Crystal & Symmetry & Case & Theory & Result \\
\hline
CaTaIr & P4/nmm & - & HSE06 hybrid DFT & density of states within about 0.2 eV of the Fermi level 0.462 states/eV per atom \\
Sc6Zr2Ag & P-62m & (10-10) surface, 7.3 Å film & BEEF-vdW & density of states within about 0.2 eV of the Fermi level 1.750 states/eV per atom \\
MnCo$_2$Ga$_3$ & P4/mmm & - & r2SCAN meta-GGA & density of states within about 0.2 eV of the Fermi level 0.397 states/eV per atom; spin polarisation near the Fermi level -23.32 %; shear modulus (Hill average) 68.55 GPa; Young's modulus (Hill average) 178.4 GPa; elastic constant C11 231.7 GPa; elastic constant C12 107.2 GPa \\
TaTi$_4$C$_5$ & I4/m & (001) surface, film thickness 4.3 Å & HSE06 hybrid DFT & density of states within about 0.2 eV of the Fermi level 0.265 states/eV per atom \\